DFT results

optB88-vdW predicts that Rb4CdP2 [R-3m] has a volume of 40 Å³ per atom. r2SCAN+SOC gives CaMgAu2 [#123] an energy of formation of -0.7 eV per atom. vdW-DF-cx predicts that InSn2 [Fmmm] has a density of states within about 0.2 eV of the Fermi level of 0.506 states/eV per atom and a mean Fermi velocity of 11.81 10⁵ m/s. r2SCAN predicts that Hf4Pd [#139] (at the lattice parameters of Ti4Pd) has a mean distance to the nearest neighbour of 2.753 Å and a mean distance from the Hf site to its 14 nearest neighbours of 2.981 Å. r2SCAN gives Tl2PdCl3Br [#38] (-0.8% [001] uniaxial strain) a longest distance from Cl to its first shell of neighbours of 2.332 Å and a mean transverse strain of 0.241 %. rVV10 predicts that HfPt2Se5Te [P3m1] has an energy of formation of -0.6 eV per atom. PBEsol predicts that NiSi2 [Pnnm] (on the lattice of PtSi2) has a lowest optical phonon at the zone centre (negative if imaginary) of 81.08 cm⁻¹. HSE06 gives RbLi2SbBr6 [#148] (under biaxial strain of -1.6% in the (0001) plane) a volume of 34 Å³ per atom. r2SCAN predicts that Ba4SSe3 [#166] has a mean electron mass of 0.43 electron masses. r2SCAN gives Sn2OFBr [Cmme] (+5.4% shear strain between [010] and [001]) an energy relative to the unstrained cell of -0.404 meV/atom and a shear stress of 0.607 GPa. r2SCAN+D3(BJ) gives MgLu2SiO6 [#148] a volume of 10 Å³ per atom. rVV10 gives Pt3S2Se4 [P-3m1] a bulk modulus of 52 GPa. rSCAN gives MgHfIrGa [#216] an energy of formation of -0.6 eV per atom. PBEsol+D3(BJ) gives cinnabar-type HgSe ((11-20) biaxial strain, ε_∥ = +3%, ε_⊥ = 0) a theoretical band gap of 0.5 eV. Experimentally, unstrained HgSe (F-43m) has a band gap of 0.0 eV (zero-gap material). r2SCAN+D3(BJ) predicts that LaIBr2 [#36] (+2% [100] uniaxial strain) has a longest distance from I to its first shell of neighbours of 3.360 Å and a mean transverse strain of -0.650 %. PBEsol gives delafossite ScCuO2 [#166] ((11-20) biaxial strain, ε_∥ = +1.5%, ε_⊥ = 0) a lowest optical phonon at the zone centre (negative if imaginary) of 135.3 cm⁻¹.